DFT results

According to r²SCAN+SOC, Pb2CdSnTe4 in #166 has a formation energy of -0.37 eV atom⁻¹.